Simulation summary

LDA predicts that K2NiCl5 (potassium nickel chloride) (#107) has a heat of formation of -1.44 eV per atom.
r2SCAN+rVV10 gives Pt3NiS8 (platinum nickel sulfide) (#166) (remark: doubtful: it includes the strain energy of another functional's geometry) a heat of formation of -0.46 eV per atom.
BEEF-vdW gives a sheet of HgIrCl6 (C2) (1 layer) (remark: doubtful: it includes the strain energy of another functional's geometry) a heat of formation of -0.52 eV per atom.
HSE06 gives Au6CuIn2 intermetallic (#136) (remark: doubtful: it includes the strain energy of another functional's geometry) a heat of formation of -0.14 eV per atom.
r2SCAN predicts that BeZn2STe2 (#186) has a heat of formation of -0.64 eV per atom.
r2SCAN predicts that Zn4Cd3InGa4 (I4mm) has a heat of formation of 0.08 eV per atom.
PET-OMat-S (machine-learned potential) predicts that Y3AgZn2 intermetallic (#123) has a heat of formation of -0.37 eV per atom.
PET-MAD-S 1.6+D3(BJ) (machine-learned potential) predicts that Li4V4Os4SnPb3 (#215) has a heat of formation of 0.10 eV per atom.
SOGGA11 predicts that Pd4CoCu3O8 (palladium cobalt copper oxide) (#166) (remark: doubtful: it includes the strain energy of another functional's geometry) has a heat of formation of -0.22 eV per atom.
r2SCAN gives Nb4WMo5 (P4/mmm) a heat of formation of -0.12 eV per atom.
HSE06 gives GaNbO4 (C2/m) a heat of formation of -2.49 eV per atom.
HSE06 gives FeNiB (iron nickel boride) (#62) (remark: doubtful: it includes the strain energy of another functional's geometry) a heat of formation of -0.20 eV per atom.
HSE06 predicts that AuCu8 intermetallic (#139) (remark: doubtful: it includes the strain energy of another functional's geometry) has a heat of formation of -0.02 eV per atom.
HSE06 gives Hf2Nb2CN2 (#44) (remark: doubtful: it includes the strain energy of another functional's geometry) a heat of formation of -1.14 eV per atom.
LDA predicts that Cs2BeO2 (C2/m) (remark: doubtful: it includes the strain energy of another functional's geometry) has a heat of formation of -2.07 eV per atom.
PBEsol gives RuSnPb7 intermetallic (#174) a heat of formation of 0.09 eV per atom.